Calculated properties

Ga₅BP₄Sb₂ (space group Pmm2, orthorhombic) / r2SCAN+D3(BJ) (remark: doubtful: it includes the strain energy of another functional's geometry) / formation energy -0.20 eV atom⁻¹
Ga₂SbB₂As₅ (space group Imm2, orthorhombic) / r²SCAN / formation energy -0.02 eV atom⁻¹
Y₂PrMg₅ (space group I4/mmm, tetragonal) / GGA-PBEsol / formation energy -0.05 eV atom⁻¹
VMnIrCo (space group Pmmm) / N12 (remark: doubtful: it includes the strain energy of another functional's geometry) / formation energy -0.29 eV atom⁻¹
Lu2BiO2 (space group I4/mmm) / WC (remark: doubtful: it includes the strain energy of another functional's geometry) / formation energy -2.68 eV atom⁻¹
AlCu₃Mn₂ (space group P4mm, tetragonal) / mBEEF (remark: doubtful: it includes the strain energy of another functional's geometry) / formation energy -0.07 eV atom⁻¹
ordered AsSbSe₁.₅Te₁.₅ (space group Imm2, orthorhombic) / OFR2 (remark: doubtful: it includes the strain energy of another functional's geometry) / formation energy 0.06 eV atom⁻¹
Ni3SbI3 (space group Pm) / GGA-PBEsol / formation energy -0.11 eV atom⁻¹
ordered Ba₀.₅Ca₀.₅Se₀.₅Te₀.₅ (space group Cm, monoclinic) / HSE / formation energy -2.04 eV atom⁻¹
hexagonal NiMg₂ (space group P6₂22, hexagonal) / PET-OMat-S (machine-learned potential) / formation energy -0.17 eV atom⁻¹; vs experiment: formation enthalpy -12.4 kcal/mol (hexagonal, 298 K)
In2Sb2S3Te3 (space group P2/m) / rev-vdW-DF2 / formation energy -0.31 eV atom⁻¹
TaNTe (space group P4/nmm, tetragonal) / DFT-LDA / formation energy -0.80 eV atom⁻¹